[HSE06+D3(BJ)] C2H12F6N6Ti (space group C2/m), at 8 GPa: calculated smallest direct gap = 4.316 eV